Simulation summary

Compound; Space group; Case; Functional; Remark; Result
gaseous TeCl(SH); -; name: chloro(sulfanyl)tellurium; r2SCAN-D4//ωB97X-D3(BJ); not checked against measurements; "vertical ionization energy 8.62 eV; adiabatic ionization energy 8.44 eV; vertical electron affinity 0.65 eV; adiabatic electron affinity 2.14 eV; anion vertical detachment energy 3.25 eV"
amorphous Si2N2O; -; one triplet O2 molecule, at one cell's bottleneck, centred 1.54 Å from the nearest atom of the undisturbed glass, closest contact O to N 2.22 Å, at the transition state; r2SCAN+rVV10; "a learned potential made the glass; the search can miss sites where the gas takes an electron or reacts; for the intact gas, which may also react with the glass; the gas reacts beyond the saddle"; "Bader charge of the molecule -0.26 e; share of the free molecule's spin that stays on it 0.85; bond length in the molecule 1.248 Å; largest displacement of an atom of the glass 0.72 Å; strain energy of the glass 1.52 eV"
a-Al2O3-coated a-InGaZnO4; -; "O atom (bonded to 1 Ga at 1.88 Å, 2 Zn at 2.04 to 2.06 Å and 1 In at 2.32 Å; 6.6 Å into the amorphous InGaZnO4 from the interface) in a stack"; PBEsol ΔSCF on HSE06 geometries; "atoms' shifts narrowly missed their lab check; one small model of the interface"; "core-level O 1s binding-energy shift (relative to the mean line inside the amorphous InGaZnO4) 0.46 eV; initial-state part of the O 1s shift (relative to the mean line inside the amorphous InGaZnO4) 0.42 eV; final-state (screening) part of the O 1s shift (relative to the mean line inside the amorphous InGaZnO4) 0.04 eV"
the aqueous cleavage of the W-O bond of WO2(OH)-OWO2OH (a cluster model of WO3) by H2O2 (keeping its O-O bond); -; 3 further explicit waters, etchant at 1 mol/L, a path on which the metal first binds the new group; ωB97M-V/SMD//B3LYP-D4; "this method missed its lab check; includes the metal's uptake of water; the metal may hold too few waters; forms with a further bridge, which can be much lower, were left out"; Gibbs energy of the product complex relative to the separated reactants (25 °C) 2.2 kJ/mol
reaction MoH(Cp)* → MoH* + (Cp)* on Si-terminated hexagonal MoSi2(10-11); -; -; optB88-vdW//rev-vdW-DF2; "the same calculation in rev-vdW-DF2 missed its lab check; the saddle has no imaginary mode on a rigid slab"; activation barrier from the adsorbed reactant 2.52 eV
bare tungsten(110); -; "reaction TaCl5 → TaCl4* + Cl* at a full inhibitor layer of (dimethylamino)trimethylsilane (bound by SiMe3(NMe2) → SiC5H14N* + ½ H2; 2.0 per nm²), less one molecule per cell,, 1.48 nm² cell, gas at 10 Pa"; transition-state theory on optB88-vdW//r2SCAN+rVV10; "not checked against measurements; with estimated vibrations"; "Arrhenius activation energy of the reaction from the adsorbed state (400 °C) 0.87 eV; log10 of the rate constant of the reaction from the adsorbed state in s⁻¹ (400 °C) 6.7; log10 of the reverse rate constant in s⁻¹ (400 °C) 4.5; log10 of the forward rate per site in s⁻¹, ignoring the reverse reaction (400 °C) 4.0"
α-quartz SiO2; P3221; Cr on Si's site, charge -2, spin 2, about C2 symmetry, nucleus: Si with 4 O at 1.55 to 1.65 Å, 3.12 Å from the atom with the most spin, mean of 2 alike; HSE06; the isotropic part lacks core polarization; "isotropic ²⁹Si hyperfine coupling a -3.61 MHz; axial ²⁹Si hyperfine coupling b (A∥ = a + 2b) -0.55 MHz"
Si-N bond breaking by HF(aq) plus H3O⁺(aq) in SiCN modeled as a Si(OH)3-NHCH3 cluster; -; 3 further explicit waters, etchant at 1 mol/L, its parts already together, associative path; ωB97M-V/SMD//B3LYP-D4; "this method missed its lab check; ωB97M-V's Si-N barriers are far below those from measured etch rates"; "gas-phase electronic part of the Gibbs energy barrier at 25 °C 17.1 kJ/mol; continuum solvation part of the Gibbs energy barrier at 25 °C 29.3 kJ/mol; zero-point part of the Gibbs energy barrier at 25 °C -9.5 kJ/mol; thermal enthalpy part of the Gibbs energy barrier at 25 °C 1.4 kJ/mol; entropic (-TΔS) part of the Gibbs energy barrier at 25 °C -2.0 kJ/mol"
clean In2O3(111), bixbyite (D5_3) structure; -; reaction In* + MoF6(g) → [1 Mo in In's place, with 3 F adsorbed]* + InF3(g) at a top In atom (originally bonded to 5 O), 1.78 nm² cell; HSE06-D3(BJ)//r2SCAN+rVV10; not checked against measurements; reaction energy of the conversion -1.21 eV
antipolar orthorhombic Pbca Hf0.5Zr0.5O2 with a cadmium cation fraction of 6.25% and a compensating oxygen-vacancy concentration of 3.12% of O sites; -; stress-free, one quasi-random Hf15Zr15Cd2O62 cell; r2SCAN+rVV10; -; "effective coordination number of Cd 5.3; mean bond length of Cd 2.272 Å; effective coordination number of Hf 6.6; mean bond length of Hf 2.123 Å; effective coordination number of Zr 6.7; mean bond length of Zr 2.146 Å"
amorphous mixed oxide of indium, gallium and zinc in the atomic proportions 3:1:1; -; "O atom (bonded to 3 In; to 4 In without the defect; 2.91 Å from the defect) at interstitial H (charge -1; as H on metal; nearest metals In at 2.0 Å, In at 2.0 Å, In at 2.8 Å, In at 2.9 Å and In at 3.0 Å)"; LAK on r2SCAN geometries; "such values missed their lab check; a learned potential made the glass; usually not the lowest form at this charge; includes a lasting rearrangement of the glass"; quadrupole coupling C_Q of ¹⁷O 5.77 MHz
wurtzite ZnO with Be on 8.33% of the cation sites; -; stress-free, one quasi-random Zn44Be4O48 cell; GGA-PBEsol; not checked against measurements; "lattice constant a 3.182 Å; lattice constant c 5.139 Å"
amorphous Al2O3 with 7.2 OH per nm²; -; reaction O-H* + Hf(MeCp)2Me2 → O-Hf(MeCp)2Me* + CH4 (Hf(MeCp)2Me2 = dimethylbis(methylcyclopentadienyl)hafnium), 2.22 nm² cell; rev-vdW-DF2//r2SCAN+rVV10; "not checked against measurements; one patch of a glass that a learned potential made; the slab has a lower form"; "reaction energy (from the separated reactants to the adsorbed products) -2.69 eV; reaction energy (from the separated reactants to the separated products) -2.48 eV; desorption energy of the gaseous product 0.21 eV"
step Si3H8* + Br* → SiH3SiH2SiH2* + HBr* on the Si-terminated (112) facet of the tetragonal phase of WSi2; -; -; rev-vdW-DF2; this method missed its lab check; activation barrier from the separately adsorbed reactants 1.30 eV
HfZrO4; Pc; Co on Hf's site, an ordered alloy, in its lowest form at each charge; DD-r2SCAN; not checked against measurements; "relaxation volume (charge -3, Fermi level at the valence band top) 6.3 Å³; relaxation volume (charge -3, Fermi level at the conduction band bottom) -0.2 Å³"
monoclinic Al7InN8; Cm; arsenic replacing nitrogen (AsN), an ordered alloy, on the 2a site with 4 Al neighbours at a mean 1.94 Å; DD-RSH-CAM; -; "distance from the As atom to its nearest neighbour, N (charge +6) 1.82 Å; displacement of the As atom from the lattice site (charge +6) 1.46 Å; distance from the As atom to its nearest neighbour, N (charge +2) 1.99 Å; displacement of the As atom from the lattice site (charge +2) 0.33 Å; distance from the As atom to its nearest neighbour, Al (charge +1) 2.32 Å; displacement of the As atom from the lattice site (charge +1) 0.08 Å"